First-principles data

r2SCAN meta-GGA predicts that orthorhombic Sr₂Pt₄In₃ (Cmce, orthorhombic) has a coherence length without defects in r2SCAN of 2295 nm, a London penetration depth without defects in r2SCAN of 65 nm, a product of λ and the phonons' mean square energy in r2SCAN of 44 meV² and a logarithmic mean energy of the phonons that couple in r2SCAN of 7.5 meV. r2SCAN meta-GGA gives Sc6GeSe5 (C2/m) a coherence length without defects in r2SCAN of 2894 nm, a London penetration depth without defects in r2SCAN of 56 nm, a product of λ and the phonons' mean square energy in r2SCAN of 160 meV² and a logarithmic mean energy of the phonons that couple in r2SCAN of 18.4 meV. r2SCAN meta-GGA predicts that orthorhombic BaAg₃Al₅ (Cmcm, orthorhombic) has a coherence length without defects in r2SCAN of 861 nm, a London penetration depth without defects in r2SCAN of 60 nm, a product of λ and the phonons' mean square energy in r2SCAN of 162 meV² and a logarithmic mean energy of the phonons that couple in r2SCAN of 12.8 meV. r2SCAN meta-GGA gives L12 Zr₃Al a coherence length without defects in r2SCAN of 582 nm, a London penetration depth without defects in r2SCAN of 63 nm, a product of λ and the phonons' mean square energy of 146.2 meV² and a logarithmic mean energy of the phonons that couple in r2SCAN of 16.6 meV. r2SCAN meta-GGA gives tetragonal Sc₂BiO (P4/nmm, tetragonal) a coherence length without defects in r2SCAN of 2092 nm, a London penetration depth without defects in r2SCAN of 71 nm, a product of λ and the phonons' mean square energy in r2SCAN of 251 meV² and a logarithmic mean energy of the phonons that couple of 18.0 meV. r2SCAN meta-GGA predicts that monoclinic Zr₅TaC₆ (C2/m, monoclinic) has a coherence length without defects in r2SCAN of 4832 nm, a London penetration depth without defects in r2SCAN of 51 nm, a product of λ and the phonons' mean square energy in r2SCAN of 870 meV² and a logarithmic mean energy of the phonons that couple in r2SCAN of 37.9 meV. r2SCAN meta-GGA gives Zr5NbC6 (C2/m) a coherence length without defects in r2SCAN of 2003 nm, a London penetration depth without defects in r2SCAN of 53 nm, a product of λ and the phonons' mean square energy in r2SCAN of 884 meV² and a logarithmic mean energy of the phonons that couple in r2SCAN of 37.6 meV. r2SCAN meta-GGA gives monoclinic Dy₂PdGa₃ (Cm, monoclinic) a coherence length without defects in r2SCAN of 1263 nm, a London penetration depth without defects of 68 nm, a product of λ and the phonons' mean square energy in r2SCAN of 81 meV² and a logarithmic mean energy of the phonons that couple in r2SCAN of 11.7 meV.